Computed values

When KCuFeF6 (No. 9) is calculated with hybrid DFT (HSE06), the computed VBM–CBM gap is 4.55 eV.

When NaLuP2S6 (P-1) is calculated with hybrid DFT (HSE06), the computed VBM–CBM gap is 3.56 eV.

When Li6SiS4I2 (Cc) is calculated with hybrid DFT (HSE06), the computed VBM–CBM gap is 4.38 eV.

When Ag3PO4 (Pmn21) is calculated with hybrid DFT (HSE06), the computed VBM–CBM gap is 1.88 eV.